With r2SCAN meta-GGA, we obtain for Ga on the Si site complexed with Cl on the C site in 4H-CSi (4H, q = -2, C1 defect symmetry) a bond length Cl-Si (the shortest at the defect) of 2.147 Å and a net spin moment of 0 μB. Calculations on a Cl atom (in Cl3Si; bonded to Si) of the adsorbed product of the step SiCl4 → SiCl3* + Cl* on bare Ru(0001) (coverage 0.99 per nm²) with r2SCAN+rVV10 (remark: the product may have lower forms) yield a bond length Cl-Si of 2.06 Å and a height above the adsorbate-free surface's top heavy atom of 3.9 Å. With r2SCAN+rVV10, we obtain for a Cl atom (in Cl2Si; bonded to Si; one of 2 alike) of reacted SiH2Cl2 (split into Cl2Si (on Pd) and 2 × H (on Pd)) on bare Pd(111) surface (adsorbate coverage of 0.95 per nm²) (remark: other products may be lower) a bond length Cl-Si of 2.06 Å and a height above the adsorbate-free surface's top heavy atom of 3.3 Å. Calculations on a Cl atom (in Cl5Si2; bonded to Si; one of 5 alike) of the adsorbed product of the step N-H* + Si2Cl6 → N-Si(SiCl3)Cl2* + HCl (SiCl3 = trichlorosilyl) on α-cristobalite SiO2(101) slab carrying 4.9 NH2 per nm² of surface (adsorbate coverage of 0.61 per nm²) with r2SCAN+rVV10 (remark: one of several forms of this termination; the surface is metastable, as it has a lower form; the product may have lower forms) yield a bond length Cl-Si of 2.04 Å and a height above the adsorbate-free surface's top heavy atom of 4.1 Å. Calculations on a Cl atom (in Cl2Si; bonded to Si; one of 2 alike) of the adsorbed product of the step SiCl3* → SiCl2* + Cl* (earlier: Si2Cl6 dissociates at its bond to SiCl3; SiCl3 = trichlorosilyl) on bare (-111) surface of monoclinic ZrO2 (adsorbate coverage of 0.75 per nm²) with r2SCAN+rVV10 (remark: the product may have lower forms) yield a bond length Cl-Si of 2.03 Å and a height above the adsorbate-free surface's top heavy atom of 2.6 Å. With r2SCAN+rVV10, we obtain for a Cl atom (in ClH2Si; bonded to Si) of the adsorbed product of the step SiH2Cl2 → SiH2Cl* + Cl* on bare Ta(110) surface (adsorbate coverage of 0.81 per nm²) (remark: the product may have lower forms) a bond length Cl-Si of 2.05 Å and a height above the adsorbate-free surface's top heavy atom of 3.9 Å.